Simulation summary

Hf₂TaS₄Se₂ [P-3m1], phosphorus substitutional on sulfur (P_S) (site 2 of 2), sublattice concentration 1/16 / rVV10 / density of states within about 0.4 eV of the Fermi level 0.285 states/eV per atom
Y3AuZn2 [P-3m1], (11-20) surface, 5.0 Å film / r2SCAN / work function 3.46 eV
MnGa₄ [R-3m], hafnium substitutional on manganese (Hf_Mn), sublattice concentration 1/6 / PBEsol / density of states within about 0.4 eV of the Fermi level 0.337 states/eV per atom / spin polarisation near the Fermi level 10.30 % / net spin moment of the cell 0.765 μB / largest spin moment on one atom 0.611 μB
Ge2SeTe [Cm], (010) surface, 8.1 Å film / vdW-DF3-opt2 / electron affinity 4.34 eV
Nb₂CuC MAX phase, neutral niobium vacancy defect (Vac_Nb), calculated in a cell of 32 atoms / OFR2 / density of states within about 0.4 eV of the Fermi level 0.653 states/eV per atom
TiTe [P4/nmm], neutral C interstitial, 32-atom cell, Ti-rich / LDA (remark: doubtful: it includes the strain energy of another functional's geometry) / formation energy 1.55 eV
SrMg₄ (101) [I4/m], 12.8-Å-thick slab / r2SCAN / work function 3.52 eV
MgHgZnTe3 [Cm], Bi substituting for Hg, 1 in 6 / HSE06 (remark: doubtful: a missing or small moment may come from starting with too little spin, or none) / theoretical widest gap near the Fermi level 1.193 eV / theoretical gap between filled and empty levels 0.000 eV